Calculated properties

* CsCl-type LaTl (space group Pm-3m), (110) surface, 5.5 Å film: r²SCAN+SOC average DOS within approximately ±0.2 eV of the Fermi level 0.983 states/eV per atom
* tetragonal ZnIn2Se4 (space group #111): DFT (r2SCAN) elastic modulus C44 30.73 GPa, ν (Hill average) 0.274, speed of sound (longitudinal, polycrystalline) 3.608 km s⁻¹, aggregate shear-wave velocity V_S 2.012 km s⁻¹, Debye temperature from elastic constants 221.6 K
* HfTa2Nb2 (space group R-3m), neutral Ta-on-Hf antisite, 35-atom cell: DFT (r2SCAN) average DOS within approximately ±0.4 eV of the Fermi level 1.303 states/eV per atom
* tetragonal Hf2Ge (space group #140): DFT (r2SCAN) average DOS within approximately ±0.4 eV of the Fermi level 0.379 states/eV per atom
* tetragonal La2Pd2Sn (space group #127): DFT (PBEsol) E_form -0.9 eV atom⁻¹
* tetragonal YRuRh2C (space group #123), neutral antisite ruthenium on the rhodium sublattice, 30-atom cell, from the pure elements: DFT (PBEsol) ΔE_f 0.4 eV
* CdHg4Se5 (space group I-4): DFT (r2SCAN) E_form -0.3 eV atom⁻¹
* monoclinic RuPt (space group #12): BEEF-vdW average DOS within approximately ±0.4 eV of the Fermi level 1.030 states/eV per atom
* cubic ScAu2Al(110) surface (space group #225), 6.9 Å film: MS-B86bl (remark: doubtful) average DOS within approximately ±0.2 eV of the Fermi level 0.499 states/eV per atom
* tetragonal Sc5Si3(101) surface (space group #140), 9.5 Å film: DFT (r2SCAN) average nearest-neighbor distance 2.703 Å, slab thickness between the outermost nuclei 8.294 Å, shortest interatomic distance 2.618 Å
* cubic RhAuCuZn(110) surface (space group #216), 10.6 Å film: r²SCAN+D3(BJ)+SOC work function Φ 4.9 eV
* orthorhombic LaAl4 (space group #71): TM average DOS within approximately ±0.4 eV of the Fermi level 0.482 states/eV per atom
* tetragonal CaMg5Sc4 (space group #123), neutral antisite scandium on the magnesium sublattice (site 1 of 3), 40-atom cell, from the pure elements: BEEF-vdW (remark: doubtful: it includes the strain energy of another functional's geometry) ΔE_f 0.5 eV
* trigonal MgYNi2Ga2(10-10) surface (space group #164), 14.4 Å film: DFT (PBEsol) average DOS within approximately ±0.2 eV of the Fermi level 0.660 states/eV per atom
* wurtzite AlN (space group P63mc), Li substituting for Al, 1 in 36: r²SCAN+D3(BJ) energy of substitution 6.2 eV
* orthorhombic CdHgSTe (space group #24): DFT (r2SCAN) cell length a 6.244 Å, unit-cell parameter b 6.254 Å, cell length c 12.41 Å
* tetragonal LaZnNiGe2(100) surface (space group #119), 8.3 Å film: hybrid DFT (HSE06) (remark: doubtful: it includes the strain energy of another functional's geometry) E_surf 1.3 J/m^2
* cubic MgRuIrSn(110) surface (space group #216), 6.7 Å film: DFT (r2SCAN) E_surf 1.8 J/m^2
* rhombohedral Nb4VSn2 (space group #166): DFT (r2SCAN) magnetic moment per atom 0.2 μB/atom
* Zn2SiO4-V (space group Imma), Se substituting for Si, 1 in 4: hybrid DFT (HSE06) calculated largest eigenvalue gap in the neighborhood of the Fermi level 3.960 eV, calculated electronic gap between occupied and empty levels 3.960 eV [experimental value: undoped Zn2SiO4 (willemite, R-3): band gap = 5.4 eV]
* trigonal Cr2NbMoN4 (space group #156), neutral vacant chromium site (site 2 of 2), 32-atom cell: r²SCAN+rVV10 (remark: doubtful) spin polarization P close to the Fermi level 1.46 %, largest atomic spin magnetic moment 2.295 Bohr magnetons
* tetragonal Rh2CuSi (space group #123), neutral interstitial helium, 32-atom cell: r²SCAN+SOC average DOS within approximately ±0.4 eV of the Fermi level 0.371 states/eV per atom
* Mg4Ta3TiN8 (space group R-3m), C substituting for N (next to 3 Mg, 2 Ta and 1 Ti), 1 in 16: DFT (r2SCAN) average DOS within approximately ±0.4 eV of the Fermi level 0.256 states/eV per atom
* monoclinic PtNiS4 (space group #10), atomically thin sheet, 1 layer: rMS-RPBEl ionization energy 6.1 eV